First-principles data

MnGa2O4 [I-4] by HSE → highest Γ-point phonon frequency of the simulation cell 735.4 1/cm